Simulation summary

| Crystal | Symmetry | Case | Functional | Remark | Result |
|---|---|---|---|---|---|
| CaAl2O4 | P21/m | Sn substituting for Al (site 1 of 2), 1 in 8 | AM05 | doubtful: it includes the strain energy of another functional's geometry | substitutional energy 6.16 eV |
| Bi2OS2 | C2/m, monoclinic | atomically thin sheet, 2 layers | LDA | - | electron affinity χ 3.84 eV |
| ZrRh2 | Pnma | (100) surface, 11.1 Å film | vdW-DF-cx | - | workfunction 4.05 eV |
| ordered Cd0.5Zn0.5O | Cmmm, orthorhombic | antimony atom occupying a cadmium lattice site, 1 in 8 | SevenNet-0 (machine-learned potential) | - | substitutional energy 0.29 eV |
| Rh5SiTi2 | Pbam, orthorhombic | neutral antisite rhodium on the silicon sublattice, 32-atom cell, from the pure elements | r2SCAN | - | E_f 3.09 eV |
| CrMoV2 | P4/mmm, tetragonal | neutral antisite vanadium on the molybdenum sublattice, 32-atom cell | r2SCAN | - | DOS within ~0.4 eV of EF 0.972 states/eV per atom |
| CN4Nb2Zr3 | Cm, monoclinic | neutral nitrogen vacancy defect (site 1 of 4), 30-atom cell, from the pure elements | r2SCAN+SOC | doubtful: it includes the strain energy of another functional's geometry | E_f 2.48 eV |
| H2LiN | C2/c, monoclinic | atomically thin sheet, 2 layers | GW (G0W0@r2SCAN) | doubtful | calculated smallest direct gap 6.048 eV |
| FePtNi2 | P4/mmm | neutral Fe vacancy, 32-atom cell | r2SCAN | - | DOS within ~0.4 eV of EF 0.550 states/eV per atom; spin polarization around the Fermi energy -51.43 %; total spin magnetic moment of the cell 38.73 μ_B; max. atomic spin moment ms 3.387 μ_B |
| AgCuGa4 | P4/mmm, tetragonal | - | PBEsol | - | lowest optical-branch frequency at the BZ center (negative for an imaginary mode) 76.02 cm⁻¹ |
| AlMg2NaSe4 (100) surface | I-42m, tetragonal | 12.6 Å film | BLYP+D3 | - | ionization potential 5.11 eV |
| Ag4Al3 | R3m, rhombohedral | neutral interstitial silver, 28-atom cell | HSE06 | doubtful | DOS within ~0.4 eV of EF 0.213 states/eV per atom |
| Ge2Hf2Ti (100) surface | P4/mbm, tetragonal | 10.3 Å film | HSE06 | - | DOS within ~0.2 eV of EF 0.623 states/eV per atom |
| GePd5RuSi2 | Amm2, orthorhombic | neutral palladium vacancy defect (site 1 of 3), 36-atom cell, from the pure elements | PET-OMat-S (machine-learned potential) | - | E_f 1.31 eV |
| AuHfPt2 (110) surface | P4/mmm, tetragonal | 4.9 Å film | r2SCAN+SOC | doubtful | DOS within ~0.2 eV of EF 0.376 states/eV per atom |
| Ni2MnIn | Fm-3m | neutral In-on-Mn antisite, 32-atom cell | PBEsol | - | average outward displacement of the defect's nearest neighbors 0.045 Å; maximum host-atom displacement Δr_max 0.045 Å |